tetragonal WSi2 in I4/mmm, (001) surface, 11.7 Å film; PBE; density of states within about 0.2 eV of the Fermi energy: 0.501 states/eV per atom